First-principles data

compound, symmetry, system, theory, result
NbRuP, Pnma, "(001) face, 7.1 Å thick", DFT-HSE06, density of states within about 0.2 eV of the Fermi energy 0.437 states/eV per atom
Sc2SbTe, R-3m, "(11-20) face, 8.2 Å thick", DFT (LDA), calculated band gap 0.00 eV